First-principles data

gas-phase ion-pair formation e⁻ + NEtMe → MeN=CH2⁺ + CH3⁻ + e⁻, parent molecule: ethylmethylaminyl radical
functional: B2GP-PLYP-D3(BJ)//ωB97X-D3(BJ)
remark: not checked against measurements
minimum energy thermochemically required for the reaction at 0 K: 9.99 eV

Au (space group Fm-3m), Ta on Au's site
functional: DFT-PBEsol
remark: this method missed its lab check
principal value of the isotropic elastic dipole tensor, P (positive = expansive): 0.6 eV

AlN, B-on-N substitution
functional: DD-RSH-CAM
charge-state transition level (+4/+3) referenced to the VBM: 2.03 eV
charge-state transition level (+4/+3) under the CBM: 4.37 eV
charge-state transition level (+1/0) referenced to the VBM: 2.62 eV
charge-state transition level (+1/0) under the CBM: 3.78 eV
charge-state transition level (0/−1) referenced to the VBM: 3.49 eV
charge-state transition level (0/−1) under the CBM: 2.91 eV

elementary step CHCHCHCHCHCH* + * → CHCHCHCHCHC* + H* on Rh(111)
functional: harmonic transition-state theory on rev-vdW-DF2
remark: this method missed its lab check on barriers
log10(k_f/s⁻¹) at 200 °C: 10.4
log10(k_f/s⁻¹) at 300 °C: 10.9
log10(k_f/s⁻¹) at 400 °C: 11.3
log10 of the reverse rate constant in s⁻¹ at 300 °C, per site at unit coverages: 8.0

wurtzite-structure AlN containing 16.7 at.% zinc and 16.7 at.% zirconium relative to total cations, (0001) film, -3% biaxial strain, one Al₃₂Zn₈Zr₈N₄₈ SQS
functional: DFT (LDA)
remark: the same calculation in HSE06 missed its lab check
calculated band gap E_g (counting any defect levels): 1.67 eV

beta-Si3N4 (space group P63/m), Sn on Si's site, net spin 1 μB at charge -1 and 0 μB at charge -2
functional: DFT-r2SCAN
remark: one charge is never the lowest (negative U); it has rearranged away from the named sites; one vibration describes it poorly; such values missed their lab check
S (q = -1, from the q = -2 geometry): 43
ħΩ (charge -1, -1/-2 configuration coordinate): 22 meV
S (q = -2, from the q = -1 geometry): 150
ħΩ (charge -2, -1/-2 configuration coordinate): 17 meV
photoluminescence linewidth at 0 K for recombination of a valence-band hole with the defect in charge state -2: 0.41 eV

Pca21-phase Hf₀.₅Zr₀.₅O₂ doped with 6.25% Al and 6.25% Sc (cation-site basis) and containing 3.12% compensating O vacancies (O-site basis), fully relaxed, one Hf₁₄Zr₁₄Al₂Sc₂O₆₂ special quasirandom structure (SQS), single-domain, x_1 along the long axis and x_3 along P, with P referenced to fluorite
functional: DFT-r2SCAN
remark: not checked against measurements; a more distorted form of the stress-free polar phase is lower
elastic stiffness constant C44: 66 GPa
elastic stiffness constant C55: 46 GPa
elastic stiffness constant C66: 95 GPa

NH₂ adlayer on the Si-terminated PtSi(011) surface (axes b < a < c), periodic surface cell of 1.58 square nanometres
functional: rev-vdW-DF2
remark: the surface itself rearranges; at best metastable in rev-vdW-DF2; may be far too high, as forms that rebuild the surface were set aside
work function for an areal density of 12.7 adsorbates per nm²: 3.01 eV
adsorbate Bader charge, averaged over the adlayer, at 12.7 adsorbates/nm²: -0.65 e
work function for an areal density of 13.3 adsorbates per nm²: 3.27 eV
adsorbate Bader charge, averaged over the adlayer, at 13.3 adsorbates/nm²: -0.55 e